Relaxed structures from a DFT study of N on As's site at the Ga core of the Lomer edge dislocation in GaAs (F-43m)

They can include metastable forms and reference structures, such as a clean host or a free molecule. Learned potentials proposed many of the starting structures, and made any amorphous part.

The defect in the dipole's cell (As279Ga280N), relaxed in r2SCAN:
560
Lattice="19.9079 -20.1493 -2.0116 19.9108 20.1493 1.9971 0 0 16.0337" pbc="T T T"
As 6.691 -5.141 -0.06
Ga 19.953 -18.013 -0.01
As 22.074 -16.618 -0.036
As 18.078 -16.517 -0.009
Ga 20.442 -12.258 -0.006
Ga 24.432 -12.291 -0.01
Ga 16.543 -12.142 -0.006
Ga 12.625 -11.971 -0.005
As 26.512 -10.89 -0.011
As 18.534 -10.76 -0.005
As 22.454 -10.818 -0.009
As 10.609 -10.664 -0.006
As 14.636 -10.677 -0.006
Ga 12.589 -6.667 -0.009
Ga 8.597 -6.618 -0.039
Ga 16.492 -6.563 -0.007
Ga 20.364 -6.477 -0.008
Ga 24.377 -6.471 -0.01
Ga 28.47 -6.381 -0.011
Ga 32.592 -6.378 -0.013
As 10.605 -5.351 -0.005
As 14.496 -5.219 -0.008
As 18.35 -5.037 -0.008
As 22.316 -5.029 -0.008
As 26.357 -4.977 -0.01
As 34.709 -4.973 -0.013
As 30.531 -4.856 -0.01
Ga 9.377 -1.217 -0.006
Ga 11.813 -1.227 -0.002
Ga 15.67 -0.819 -0.007
Ga 1.537 -0.733 -0.006
Ga 19.687 -0.742 -0.008
Ga 23.726 -0.699 -0.009
Ga 37.328 -0.699 -0.014
Ga 27.819 -0.621 -0.011
Ga 33.237 -0.62 -0.013
As 5.109 -2.226 1.904
As 22.853 15.192 1.932
As 19.555 -19.411 1.995
Ga 22.275 -15.181 1.98
Ga 18.293 -15.102 1.996
As 24.349 -13.753 1.991
As 20.344 -13.701 1.988
As 16.479 -13.522 1.998
Ga 18.53 -9.367 2
Ga 22.454 -9.373 1.996
Ga 26.5 -9.4 1.994
Ga 10.594 -9.302 1.986
Ga 14.621 -9.329 1.996
As 8.584 -7.974 1.974
As 12.618 -8.009 1.995
As 16.577 -7.935 1.998
As 20.47 -7.903 1.997
As 24.463 -7.934 1.995
As 28.512 -7.88 1.994
Ga 10.605 -4.022 2.001
Ga 6.834 -3.871 1.997
Ga 14.379 -3.859 1.997
Ga 18.156 -3.624 1.997
Ga 22.128 -3.596 1.996
Ga 26.22 -3.521 1.994
Ga 34.835 -3.518 1.993
Ga 30.527 -3.361 1.993
As 8.778 -2.511 1.996
As 12.431 -2.508 1.997
As 16.106 -2.212 1.997
As 20.046 -2.148 1.996
As 24.057 -2.118 1.995
As 36.995 -2.117 1.991
As 28.223 -2.024 1.994
As 32.83 -2.023 1.991
Ga 8.133 1.856 1.958
Ga 13.042 1.913 1.995
Ga 4.093 2.028 1.969
Ga 17.178 2.099 1.996
Ga 21.191 2.146 1.996
Ga 25.129 2.206 1.995
Ga 35.925 2.205 1.989
Ga 28.793 2.682 1.993
Ga 32.261 2.681 1.991
As 10.605 3.082 1.987
As 6.236 3.454 1.99
As 14.992 3.466 1.997
As 19.097 3.585 1.997
As 23.068 3.638 1.996
As 26.77 3.933 1.994
As 34.283 3.933 1.991
As 30.527 4.278 1.992
Ga 8.601 7.71 1.999
Ga 12.636 7.714 1.999
Ga 16.717 7.871 1.998
Ga 20.707 7.904 1.995
Ga 24.598 8.01 1.995
Ga 28.509 8.174 1.993
As 10.618 9.239 2
As 14.634 9.266 1.999
As 18.697 9.345 1.996
As 22.614 9.401 1.994
As 26.503 9.475 1.994
Ga 24.653 13.606 1.996
Ga 16.784 13.687 1.996
Ga 20.824 13.725 1.965
As 18.85 15.135 1.996
Ga 19.95 -18.014 4.001
As 22.051 -16.588 4
As 18.076 -16.517 4.001
Ga 20.453 -12.278 4.001
Ga 24.432 -12.3 3.999
Ga 16.544 -12.143 4.001
Ga 12.621 -11.965 3.998
As 26.511 -10.895 3.998
As 18.543 -10.772 4.001
As 22.455 -10.824 3.999
As 10.606 -10.653 3.993
As 14.637 -10.676 4.001
Ga 8.628 -6.667 4.002
Ga 12.596 -6.67 4.002
Ga 16.496 -6.564 4.001
Ga 20.366 -6.478 4
Ga 24.377 -6.472 3.998
Ga 28.468 -6.381 3.997
Ga 32.584 -6.379 3.996
As 10.613 -5.358 4.003
As 6.721 -5.219 4.006
As 14.502 -5.221 4.002
As 18.354 -5.038 4.001
As 22.317 -5.029 4
As 26.356 -4.977 3.998
As 34.695 -4.975 3.996
As 30.525 -4.856 3.997
Ga 9.395 -1.245 4
Ga 11.83 -1.235 4.004
Ga 1.536 -0.756 4.002
Ga 5.556 -0.829 3.958
Ga 15.676 -0.82 4.001
Ga 19.69 -0.742 4.001
Ga 23.727 -0.698 4
Ga 37.322 -0.698 3.995
Ga 27.818 -0.62 3.998
Ga 33.232 -0.62 3.996
As 7.743 0.519 3.997
As 13.48 0.532 4
As 3.675 0.675 4
As 17.554 0.696 4.001
As 21.585 0.746 4
As 25.622 0.818 4
As 35.428 0.819 3.995
As 29.282 1.344 3.998
As 31.77 1.346 3.997
Ga 10.611 4.612 3.995
Ga 6.404 4.894 4.002
Ga 14.833 4.91 4.001
Ga 18.886 5.01 4
Ga 22.851 5.055 4
Ga 26.68 5.307 3.998
Ga 34.372 5.308 3.995
Ga 30.526 5.579 3.996
As 8.581 6.201 4.002
As 12.648 6.205 4.001
As 16.797 6.415 4.001
As 20.815 6.48 4
As 24.666 6.633 3.999
As 28.517 6.839 3.997
As 32.534 6.841 3.995
Ga 10.62 10.743 4.004
Ga 14.649 10.757 4.002
Ga 18.709 10.805 3.991
Ga 22.617 10.8 3.994
Ga 26.516 10.827 3.994
As 16.688 12.227 4
As 24.567 12.228 3.993
As 12.635 12.273 4.003
As 20.696 12.284 3.978
Ga 22.992 16.508 3.989
Ga 19.023 16.562 4.004
As 21.105 17.996 3.993
As 19.555 -19.411 6.007
Ga 22.274 -15.181 6.02
Ga 18.291 -15.101 6.006
As 24.348 -13.753 6.008
As 20.343 -13.7 6.013
As 16.477 -13.519 6.007
Ga 18.532 -9.368 6.002
Ga 22.454 -9.373 6.002
Ga 26.5 -9.401 6.001
Ga 10.611 -9.323 6.007
Ga 14.625 -9.33 6.006
As 8.602 -8.008 6.009
As 12.622 -8.012 6.007
As 16.58 -7.936 6.004
As 20.471 -7.904 6.003
As 24.463 -7.934 6.002
As 28.511 -7.88 6.001
Ga 10.616 -4.029 6.008
Ga 6.843 -3.86 6.009
Ga 14.385 -3.861 6.007
Ga 18.159 -3.624 6.005
Ga 22.129 -3.597 6.004
Ga 26.22 -3.521 6.002
Ga 34.831 -3.519 6
Ga 30.525 -3.362 6.001
As 8.791 -2.513 6.008
As 12.438 -2.51 6.009
As 5.124 -2.209 6.011
As 16.11 -2.212 6.006
As 20.048 -2.148 6.005
As 24.058 -2.118 6.004
As 36.992 -2.118 5.999
As 28.222 -2.024 6.002
As 32.827 -2.023 6
Ga 8.179 1.899 6.011
Ga 13.052 1.907 6.008
Ga 4.064 2.076 6.012
Ga 17.18 2.1 6.005
Ga 21.192 2.148 6.005
Ga 25.129 2.208 6.005
Ga 35.921 2.209 6
Ga 28.793 2.683 6.002
Ga 32.26 2.684 6.001
As 10.614 3.096 6.009
As 6.24 3.456 6.011
As 14.994 3.47 6.008
As 19.098 3.587 6.006
As 23.068 3.64 6.006
As 26.77 3.935 6.003
As 34.281 3.938 6.002
As 30.526 4.28 6.002
Ga 8.6 7.706 6.009
Ga 12.633 7.71 6.007
Ga 16.718 7.874 6.002
Ga 20.706 7.906 6.003
Ga 24.598 8.015 6
Ga 28.511 8.177 6
As 10.617 9.236 6.008
As 14.631 9.265 6.006
As 18.697 9.351 5.998
As 22.612 9.404 5.999
As 26.505 9.479 5.998
Ga 24.642 13.587 6.003
Ga 16.769 13.684 6.007
Ga 20.779 13.679 6.004
As 18.826 15.125 6.004
As 22.788 15.116 6.004
Ga 19.953 -18.013 8.012
As 22.074 -16.618 8.035
As 18.077 -16.517 8.01
Ga 20.441 -12.257 8.008
Ga 24.432 -12.291 8.009
Ga 16.541 -12.14 8.011
Ga 12.619 -11.964 8.017
As 26.512 -10.89 8.007
As 18.533 -10.759 8.009
As 22.453 -10.818 8.007
As 10.604 -10.652 8.023
As 14.634 -10.674 8.012
Ga 8.628 -6.667 8.016
Ga 12.596 -6.67 8.012
Ga 16.496 -6.565 8.01
Ga 20.366 -6.478 8.008
Ga 24.377 -6.472 8.006
Ga 28.468 -6.381 8.005
Ga 32.584 -6.379 8.004
As 10.613 -5.358 8.014
As 6.721 -5.219 8.012
As 14.502 -5.222 8.012
As 18.354 -5.038 8.009
As 22.317 -5.03 8.008
As 26.356 -4.977 8.006
As 34.695 -4.975 8.004
As 30.525 -4.856 8.005
Ga 9.395 -1.246 8.016
Ga 11.83 -1.236 8.013
Ga 1.536 -0.756 8.022
Ga 15.676 -0.82 8.011
Ga 19.69 -0.742 8.009
Ga 23.727 -0.698 8.008
Ga 37.322 -0.699 8.003
Ga 27.818 -0.62 8.006
Ga 33.232 -0.62 8.005
As 7.743 0.519 8.024
As 13.48 0.531 8.014
As 3.675 0.675 8.024
As 17.554 0.696 8.009
As 21.585 0.745 8.009
As 25.622 0.818 8.008
As 35.429 0.818 8.003
As 29.282 1.344 8.006
As 31.77 1.345 8.005
Ga 10.612 4.613 8.023
Ga 6.404 4.894 8.019
Ga 14.835 4.914 8.012
Ga 18.887 5.013 8.01
Ga 22.852 5.059 8.009
Ga 26.68 5.312 8.007
Ga 34.367 5.316 8.005
Ga 30.525 5.583 8.005
As 8.582 6.202 8.017
As 12.649 6.206 8.015
As 16.8 6.422 8.011
As 20.815 6.484 8.009
As 24.666 6.639 8.007
As 28.517 6.844 8.006
As 32.529 6.852 8.005
Ga 10.617 10.743 8.012
Ga 14.644 10.756 8.011
Ga 18.692 10.787 8.01
Ga 22.612 10.793 8.008
Ga 26.515 10.82 8.007
As 16.68 12.222 8.011
As 24.563 12.218 8.007
As 12.631 12.272 8.012
As 20.673 12.255 8.009
Ga 22.989 16.526 8.009
Ga 19.013 16.553 8.01
As 21.094 17.997 8.009
Ga 5.557 -0.829 8.065
As 19.547 -19.406 10.015
Ga 22.261 -15.151 10.012
Ga 18.289 -15.097 10.013
As 20.331 -13.682 10.011
As 24.347 -13.743 10.013
As 16.475 -13.519 10.014
Ga 18.528 -9.363 10.014
Ga 22.453 -9.37 10.012
Ga 26.5 -9.398 10.011
Ga 10.593 -9.301 10.029
Ga 14.62 -9.328 10.017
As 8.584 -7.973 10.045
As 12.617 -8.009 10.019
As 16.575 -7.933 10.016
As 20.468 -7.901 10.013
As 24.463 -7.932 10.011
As 28.513 -7.878 10.01
Ga 10.605 -4.022 10.016
Ga 6.834 -3.871 10.021
Ga 14.38 -3.859 10.017
Ga 18.156 -3.624 10.013
Ga 22.128 -3.597 10.012
Ga 26.22 -3.521 10.01
Ga 34.835 -3.519 10.008
Ga 30.527 -3.361 10.009
As 8.779 -2.511 10.02
As 12.432 -2.508 10.02
As 16.106 -2.212 10.015
As 20.046 -2.148 10.013
As 24.057 -2.119 10.012
As 36.995 -2.117 10.007
As 28.223 -2.024 10.01
As 32.83 -2.024 10.009
Ga 13.043 1.914 10.019
Ga 17.179 2.1 10.014
Ga 21.191 2.148 10.013
Ga 25.129 2.208 10.012
Ga 35.924 2.206 10.007
Ga 28.793 2.683 10.009
Ga 32.26 2.683 10.009
As 10.606 3.083 10.03
As 6.236 3.454 10.031
As 14.993 3.469 10.016
As 19.097 3.587 10.014
As 23.068 3.64 10.012
As 26.77 3.935 10.01
As 34.282 3.936 10.008
As 30.527 4.28 10.009
Ga 8.601 7.711 10.02
Ga 12.637 7.715 10.017
Ga 16.719 7.875 10.019
Ga 20.706 7.907 10.015
Ga 24.598 8.015 10.014
Ga 28.51 8.178 10.012
As 10.618 9.239 10.018
As 14.634 9.268 10.017
As 18.698 9.352 10.022
As 22.612 9.405 10.016
As 26.504 9.48 10.015
Ga 24.642 13.587 10.011
Ga 16.769 13.684 10.015
Ga 20.779 13.679 10.015
As 18.826 15.125 10.016
As 22.788 15.116 10.013
As 5.109 -2.226 10.118
Ga 8.133 1.856 10.063
Ga 4.093 2.028 10.054
Ga 19.944 -18.006 12.018
As 22.038 -16.569 12.017
As 18.07 -16.512 12.017
Ga 20.442 -12.258 12.018
Ga 24.431 -12.287 12.016
Ga 16.543 -12.141 12.019
Ga 12.625 -11.971 12.019
As 26.512 -10.888 12.015
As 18.533 -10.759 12.019
As 22.453 -10.816 12.016
As 10.609 -10.663 12.021
As 14.636 -10.677 12.019
Ga 12.589 -6.667 12.024
Ga 16.491 -6.562 12.021
Ga 20.364 -6.476 12.017
Ga 24.376 -6.47 12.015
Ga 28.47 -6.38 12.015
Ga 32.592 -6.378 12.015
As 10.604 -5.352 12.022
As 14.495 -5.219 12.023
As 18.349 -5.037 12.018
As 22.315 -5.029 12.017
As 26.357 -4.977 12.015
As 34.709 -4.973 12.013
As 30.531 -4.856 12.013
Ga 9.377 -1.216 12.022
Ga 11.813 -1.227 12.019
Ga 15.67 -0.819 12.018
Ga 1.537 -0.733 12.03
Ga 19.687 -0.742 12.017
Ga 23.726 -0.699 12.016
Ga 37.328 -0.698 12.011
Ga 27.819 -0.621 12.015
Ga 33.237 -0.62 12.013
As 13.475 0.53 12.021
As 17.55 0.695 12.018
As 21.584 0.745 12.017
As 25.621 0.817 12.016
As 35.431 0.816 12.012
As 29.282 1.344 12.013
As 31.77 1.344 12.013
Ga 10.62 4.621 12.023
Ga 6.402 4.902 12.032
Ga 14.834 4.912 12.02
Ga 18.886 5.011 12.018
Ga 22.851 5.055 12.017
Ga 26.68 5.307 12.015
Ga 34.369 5.31 12.012
Ga 30.525 5.58 12.014
As 8.583 6.205 12.023
As 12.653 6.211 12.021
As 16.799 6.416 12.02
As 20.815 6.48 12.018
As 24.666 6.633 12.015
As 28.516 6.84 12.015
As 32.532 6.842 12.013
Ga 10.62 10.745 12.022
Ga 14.65 10.758 12.022
Ga 18.709 10.805 12.03
Ga 22.617 10.8 12.021
Ga 26.516 10.827 12.02
As 16.689 12.227 12.022
As 24.567 12.229 12.021
As 12.636 12.274 12.021
As 20.696 12.284 12.04
Ga 22.992 16.508 12.029
Ga 19.023 16.562 12.016
As 21.105 17.996 12.025
Ga 8.597 -6.618 12.058
As 6.69 -5.141 12.078
As 7.655 0.469 12.076
As 3.703 0.614 12.089
Ga 5.435 -1.08 12.343
As 19.548 -19.407 14.02
Ga 22.261 -15.151 14.021
Ga 18.29 -15.098 14.023
As 20.331 -13.682 14.024
As 24.347 -13.743 14.019
As 16.475 -13.519 14.024
Ga 18.53 -9.364 14.023
Ga 22.453 -9.37 14.021
Ga 26.501 -9.398 14.019
Ga 10.608 -9.32 14.024
Ga 14.624 -9.331 14.023
As 8.596 -8.006 14.026
As 12.62 -8.012 14.024
As 16.577 -7.934 14.024
As 20.469 -7.902 14.022
As 24.464 -7.932 14.02
As 28.513 -7.878 14.019
Ga 10.545 -4.026 14.025
Ga 14.347 -3.854 14.024
Ga 6.631 -3.621 14.026
Ga 18.142 -3.623 14.022
Ga 22.123 -3.596 14.021
Ga 26.221 -3.521 14.019
Ga 34.869 -3.52 14.017
Ga 3.416 -3.401 14.028
Ga 30.537 -3.365 14.018
As 8.724 -2.482 14.025
As 12.383 -2.514 14.025
N 5.155 -2.266 14.029
As 16.084 -2.214 14.023
As 20.036 -2.149 14.022
As 24.055 -2.119 14.02
As 37.058 -2.122 14.015
As 28.227 -2.025 14.019
As 32.853 -2.027 14.017
Ga 8.183 1.873 14.027
Ga 13.046 1.913 14.024
Ga 4.048 2.103 14.028
Ga 17.179 2.1 14.022
Ga 21.191 2.146 14.021
Ga 25.128 2.206 14.02
Ga 35.921 2.208 14.015
Ga 28.793 2.681 14.018
Ga 32.259 2.682 14.017
As 10.616 3.097 14.025
As 6.245 3.454 14.027
As 14.994 3.468 14.024
As 19.098 3.585 14.022
As 23.068 3.638 14.021
As 26.77 3.933 14.019
As 34.28 3.935 14.017
As 30.525 4.278 14.018
Ga 8.602 7.712 14.026
Ga 12.637 7.716 14.025
Ga 16.717 7.872 14.024
Ga 20.708 7.904 14.023
Ga 24.598 8.01 14.02
Ga 28.509 8.174 14.02
As 10.619 9.24 14.026
As 14.635 9.267 14.025
As 18.697 9.346 14.025
As 22.614 9.401 14.022
As 26.503 9.475 14.02
Ga 24.652 13.606 14.018
Ga 16.784 13.687 14.027
As 18.85 15.135 14.024
Ga 20.824 13.724 14.054
As 22.853 15.191 14.085
Ga 5.434 -1.08 15.713
As 7.655 0.468 15.978
As 13.475 0.529 16.026
As 3.703 0.614 15.969
As 17.55 0.695 16.025
As 21.584 0.744 16.025
As 25.622 0.817 16.024
As 35.432 0.815 16.017
As 29.283 1.343 16.023
As 31.771 1.343 16.021
Ga 10.62 4.621 16.029
Ga 6.402 4.902 16.023
Ga 14.834 4.912 16.028
Ga 18.886 5.01 16.026
Ga 22.852 5.054 16.025
Ga 26.68 5.306 16.023
Ga 34.369 5.31 16.021
Ga 30.525 5.579 16.022
As 8.583 6.205 16.029
As 12.653 6.21 16.028
As 16.799 6.416 16.027
As 20.816 6.479 16.026
As 24.666 6.632 16.024
As 28.516 6.838 16.023
As 32.532 6.843 16.021
Ga 10.62 10.745 16.03
Ga 14.649 10.757 16.029
Ga 18.701 10.794 16.027
Ga 22.625 10.797 16.025
Ga 26.51 10.821 16.024
As 16.688 12.225 16.028
As 24.569 12.232 16.024
As 12.636 12.273 16.029
As 20.69 12.265 16.026
Ga 19.105 16.554 16.027
As 21.24 18.005 16.026
